We ran PBEsol+DMFT on platinum copper fluoride (PtCuF4) [Immm] (+3% strain along [100], no Poisson relaxation) and found that its largest lasting moment of a d shell in the paramagnet is 0.965 μB and its largest instantaneous moment of a d shell is 0.994 μB.

When AgAuSn intermetallic [F-43m] is calculated with PET-OMat-S (machine-learned potential), the volume is 23.2 Å³ per atom.